Simulation summary

[DFT-HSE06] cubic Ca₂VH₆ in Fm-3m: calculated Eg (direct) = 3.01 eV
[DFT-HSE06] monoclinic CuFeAsO₆ in C2/c: calculated Eg (direct) = 2.16 eV
[DFT-r2SCAN] monoclinic RbLu(CO₃)₂ in C2/c: calculated Eg (direct) = 5.20 eV
[r2SCAN+rVV10] orthorhombic AuInS₂ in Pccm: calculated Eg (direct) = 2.04 eV, calculated band gap in the presence of spin-orbit coupling = 1.37 eV
[r2SCAN+rVV10] F in Cmce: calculated Eg (direct) = 3.81 eV
[DFT-HSE06] SrAl2Ge2O8 in C2/c: calculated Eg (direct) = 5.78 eV, calculated band gap in the presence of spin-orbit coupling = 5.77 eV
[r2SCAN+rVV10] tetragonal Cs₅AuI₄ in I4/m: calculated Eg (direct) = 3.86 eV, calculated band gap in the presence of spin-orbit coupling = 3.71 eV
[DFT-HSE06] rhombohedral Y₂AgF₇ in R-3m: calculated Eg (direct) = 4.70 eV, calculated band gap in the presence of spin-orbit coupling = 4.56 eV, calculated Eg^dir (with SOC) = 4.56 eV
[DFT-HSE06] triclinic C₁₆H₁₂ClN₃S in P-1: calculated Eg (direct) = 2.88 eV, calculated band gap in the presence of spin-orbit coupling = 2.88 eV
[DFT-HSE06] monoclinic K₂Y₂US₆ in C2/m: calculated Eg (direct) = 2.76 eV
[r2SCAN+U] LaCuNb2O7Cl in P4/mmm: calculated Eg (direct) = 1.55 eV
[DFT-HSE06] monoclinic Pu₂OBr₃ in C2/m: calculated Eg (direct) = 0.92 eV
[DFT-HSE06] monoclinic Li₅BiO₅ in C2/m: calculated Eg (direct) = 3.56 eV, calculated band gap in the presence of spin-orbit coupling = 3.07 eV, calculated Eg^dir (with SOC) = 3.61 eV
[DFT-HSE06] Rb2SnS3 in C2/m: calculated Eg (direct) = 3.41 eV, calculated band gap in the presence of spin-orbit coupling = 3.41 eV, calculated Eg^dir (with SOC) = 3.41 eV
[DFT-HSE06] Lu2Se3 in Fddd: calculated Eg (direct) = 1.98 eV, calculated band gap in the presence of spin-orbit coupling = 1.79 eV, calculated Eg^dir (with SOC) = 1.81 eV
[DFT-HSE06] monoclinic Na₄CuPoO₆ in C2/c: calculated Eg (direct) = 2.30 eV, calculated band gap in the presence of spin-orbit coupling = 2.32 eV
[DFT-HSE06] orthorhombic copper(I) oxide in Cmcm: calculated Eg (direct) = 2.41 eV, calculated band gap in the presence of spin-orbit coupling = 1.89 eV; vs experiment: Cu2O (Pn-3m): band gap 2.1 eV (298 K); Cu2O (cuprite, Pn-3m): band gap 2.1 eV
[DFT-r2SCAN] orthorhombic CaBeB₁₄ in Imma: calculated Eg (direct) = 1.44 eV
[r2SCAN+rVV10] tetragonal Fr₂HF in I4₁/amd: calculated Eg (direct) = 2.92 eV, calculated band gap in the presence of spin-orbit coupling = 2.88 eV, calculated Eg^dir (with SOC) = 2.91 eV
[DFT-HSE06] monoclinic Ra₂Cu₂NpS₅ in C2/m: calculated Eg (direct) = 1.85 eV
[DFT-HSE06] monoclinic Ag₃Sc(PO₄)₂ in C2/m: calculated Eg (direct) = 3.43 eV, calculated band gap in the presence of spin-orbit coupling = 3.29 eV
[DFT-HSE06] Mg7Mn5O12 in P3m1: calculated Eg (direct) = 3.67 eV
[r2SCAN+rVV10] trigonal LiCu₅Br₆ in P3m1: calculated Eg (direct) = 1.46 eV
[DFT-HSE06] NH4NaLi2(SO4)2 in C2: calculated Eg (direct) = 7.24 eV, calculated band gap in the presence of spin-orbit coupling = 7.16 eV